First-principles data

We ran r2SCAN on an O atom (bonded to 2 Ga and 1 Zn; to 3 Ga without the defect; 1.51 Å from the defect) at an O vacancy (charge +2; the missing O was bonded to 1 Ga and 2 Zn; nearest metals Zn at 1.8 Å, Ga at 1.9 Å, Zn at 2.2 Å, Ga at 3.1 Å and Zn at 3.4 Å) in amorphous oxide of Ga and Zn in the atomic ratio 1:2 (remark: such values missed their lab check; a learned potential made the glass; includes a lasting rearrangement of the glass) and found that its ¹⁷O NMR quadrupolar coupling parameter C_Q is 5.90 MHz and its EFG asymmetry parameter η is 0.40.
When a gain peak (mostly the C-H stretch of CH3 bonded to N; the higher in wavenumber of 2 such) in the infrared difference spectrum (after less before, reacting groups only, field normal to the surface, 20 cm-1 line width) of the step SiMe3(NMe2) → SiMe3* + NMe2* on bare monoclinic ZrO2(-111) (1.3 nm² cell) is calculated with r2SCAN+rVV10 (remark: such values missed their lab check in r2SCAN+rVV10; the product may have lower forms), the harmonic normal-mode frequency is 2998 cm^-1.
We ran LDA on PBEsol geometries on atomic site-swapping disorder in Al₃V (I4/mmm, tetragonal) (D022 structure, long-range order parameter 0.75, where 1 is ordered and 0 random, begun with parallel moments) and found that its average magnitude of the atomic magnetic moments is 0.00 μB and its largest local magnetic moment magnitude is 0.01 μB.
When a B–Be defect pair (B_Ga–Beᵢ) in GaN (charge 0, C1 but nearly Cs symmetry, local vibrational mode: the 9th highest of 13, in a phonon gap) is calculated with r2SCAN, the fractional contribution of the defect's boron atom to the kinetic energy of the mode is 0.33, the KE(N)/KE(mode) for N at 1.52 Å from defect B (higher ratio of 2 such atoms) is 0.16, the mode kinetic energy fraction on N at 1.52 Å from the defect B atom (lower value of 2 such neighbors) is 0.13, the fractional contribution of the defect's beryllium atom to the kinetic energy of the mode is 0.07, the squared amplitude of the normalised mass-weighted eigenvector on one N atom at a distance of 1.43 Å from the defect B is 0.05 and the squared amplitude of the normalised mass-weighted eigenvector on one N atom at a distance of 1.65 Å from the defect Be is 0.04.
When La,H-codoped monoclinic HfO₂ (P21/c) with La on 3.12% of cation sites and H on 1.56% of anion sites (stress-free, one quasi-random Hf31LaO63H cell) is calculated with HSE06, the tr(ε^S)/3 (static, relative) is 17.3, the minimum principal value of the static relative permittivity tensor at fixed strain is 14.6, the intermediate principal static dielectric constant at constant strain is 17.9 and the maximum principal static dielectric constant, strain-clamped is 19.4.
When the reactant complex of the gas-phase protolysis Ti(CH3CH(CH3)O)4 + HI → Ti(CH3CH(CH3)O)3I + CH3CH(CH3)OH (singlet) is calculated with ωB97X-D3(BJ), the distance between the H and O atoms that become bonded in the reaction is 1.07 Å and the Mayer bond order of the new H–O bond made by the reaction is 0.62.
We ran r2SCAN on Si substituting for Sc at the coincidence interface of Al3Sc(111) with Si-terminated 3C-SiC(111) (substituting on the most open Sc site, one solute atom per 1.16 nm², matched at 4:13 surface cells, rotated by 13.9°, SiC strained by 4.1% and 4.1%) (remark: not checked against measurements; an idealized interface, with no sites tried inside the SiC) and found that its segregation energy relative to a substitutional site in bulk Al₃Sc (negative = favorable segregation) is -0.78 eV.
When a bilayer of α-In2Se3-type In2S3 (fourfold side down) on α-In2Se3-type In2S3 (fourfold side up) sliding from AcBbA BcCaB to AcBbA CaAbC stacking (at -4% biaxial strain, sites lettered from the bottom, anions in capitals) is calculated with r2SCAN+rVV10 (remark: not checked against measurements; a layer's own planes slip at some shifts, so it may keep its form only by symmetry; a change to the β form may be easier than sliding), the interlayer slip barrier is 15.07 meV per unit cell and the sliding energy barrier per unit area is 1.262 meV/Å^2.